Calculated properties

formula & case & functional & remark & total cross section for ionization by electron impact at 100 eV [Å²] & total cross section for ionization by electron impact at 200 eV [Å²] & total cross section for ionization by electron impact at 500 eV [Å²] & total cross section for ionization by electron impact at 1000 eV [Å²] \\
\hline
gaseous CoO(OH)2 & name: dihydroxooxocobalt & binary-encounter-Bethe (BEB) theory on G0W0 levels//ωB97X-D3(BJ) & not checked against measurements & 8.93 & 8.13 & 5.42 & 3.47 \\
gaseous SnF4(py) & name: tetrafluoro(pyridine)tin & binary-encounter-Bethe (BEB) theory on G0W0 levels//ωB97X-D3(BJ) & not checked against measurements & 19.6 & 16.7 & 10.4 & 6.48 \\
gaseous TiF3(NH2) & name: amidotrifluorotitanium & binary-encounter-Bethe (BEB) theory on G0W0 levels//ωB97X-D3(BJ) & not checked against measurements & 9.37 & 8.40 & 5.45 & 3.45 \\
gaseous SiBr3I & name: tribromoiodosilane & binary-encounter-Bethe (BEB) theory on G0W0 levels//ωB97X-D3(BJ) & not checked against measurements & 19.0 & 14.0 & 7.71 & 4.55 \\